Computed values

AgH4SbO4 [P2/m], on the lattice of AgH4AsO4 by PBE+D3(BJ) → effective mass of electrons 0.51 m_0
ZrMoN2 [P-6] by SevenNet-l3i5 (machine-learned potential) → frequency of the lowest Γ-point optical mode (negative values denote imaginary frequencies) 71.51 cm-1
hcp Zn [P63/mmc] by DFT (r2SCAN) → frequency of the lowest Γ-point optical mode (negative values denote imaginary frequencies) 78.83 cm-1
W2SSe3, nanosheet, uniaxially strained in-plane by +3%, normal to a shortest lattice vector, remaining dimensions unchanged by DFT-PBEsol → effective mass of electrons 0.29 m_0